{"compound": "α-cristobalite SiO2(101) slab with Si-H coverage of 4.9/nm²", "system": "C atom (in C2H5O2; bonded to 3 H and C) of reacted acetic acid (turned into C2H5O2 (with H from the slab, on Si)), coverage 0.61 × 10¹⁴ cm⁻²", "method": "r²SCAN ΔSCF on r²SCAN+rVV10 geometries", "remark": "its lab check passed, but had no case like this; other products may be lower", "binding energy Eb of the carbon 1s level with respect to the vacuum level of the surface without adsorbates (calibrated to one measured line) [eV]": 290.50}
{"compound": "SiH3N(CH3)2* → SiH2N(CH3)2* + H* on tetragonal WSi2(112), Si-terminated, 4.8 CH3 nm⁻² precoverage", "system": "A = 1.24 nm²", "method": "harmonic transition-state theory on RPBE//rev-vdW-DF2", "remark": "the surface itself rearranges; may be too fast, as any rise to the separated fragments isn't counted", "common logarithm of the reaction probability per surface collision from the gas phase at 300 °C, layer blocking not included": -28.0}
{"compound": "W", "space_group": "Pm-3n", "system": "Bi on W's site, the lowest of the inequivalent sites", "method": "optB86b-vdW on r²SCAN geometries", "remark": "not checked against measurements", "solution energy of Bi relative to bulk Bi [eV]": 3.60}
{"compound": "hydroxylated α-Al2O3 (0001) facet with bridge-bonded OH at a surface concentration of 15.3/nm²", "system": "surface O atom (bonded to H and 2 Al, and to Al of the adsorbate; 0.1 Å above the adsorbate-free surface's top heavy atom) beside the adsorbed product of the step O-H* + O-AlEt2* → (O)2AlEt* + C2H6 (earlier: AlEt3 monomer binds at O-H and loses Et as C2H6), coverage 0.73 × 10¹⁴ cm⁻²", "method": "r²SCAN+rVV10", "remark": "the product may have lower forms", "O–H bond length [Å]": 0.97, "d_min(O–Al) [Å]": 1.90, "maximum O–Al bond length [Å]": 2.12, "O–Al bond length to the adsorbate [Å]": 1.88}